{"compound": "W3Se2Te4", "space_group": "P3m1", "system": "ε_[1-100] = +1.6%, uniaxial", "method": "SCAN", "remark": "doubtful: the gap is so narrow that the bands may be inverted", "electron effective mass [mₑ]": 0.40}
{"compound": "Mn3Sn2Se2", "space_group": "R-3m", "system": "spins alternating (0001) planes", "method": "MS0", "total magnetic moment per atom [Bohr magnetons per atom]": 0.00}
{"compound": "Ge7Si", "space_group": "P-43m", "method": "MACE-MPA-0 (machine-learned potential)", "Vickers hardness H_V from an empirical formula [GPa]": 6.528, "polycrystalline longitudinal sound velocity [km/s]": 5.226, "S-wave velocity of the polycrystalline material [km/s]": 2.981, "Θ_D (elastic) [K]": 347.4}
{"compound": "MgNiAs", "space_group": "F-43m", "method": "DFT-HSE06", "calculated band gap E_g [eV]": 0.00}
{"compound": "Ni2BrCl3", "space_group": "P-1", "system": "P-1 order with 43% unlike pairs", "method": "rVV10", "remark": "doubtful: it relaxed to a cell whose proportions differ from the given one's by over 8%", "energy per atom referenced to the P1-ordered phase with 50% unlike pairs [meV/atom]": 2.979}
{"compound": "Sn3MgS2Se2", "space_group": "R-3m", "method": "DFT-HSE06", "remark": "doubtful: it includes the strain energy of another functional's geometry", "ΔE_f [eV/atom]": -0.61}
{"compound": "MnCu2AgSe4", "space_group": "Ama2", "method": "MACE-MPA-0 (machine-learned potential)", "cell volume per atom [A^3/atom]": 23.1}
{"compound": "W5NbTa2", "space_group": "Cmmm", "method": "optPBE-vdW", "cell volume per atom [A^3/atom]": 16.9}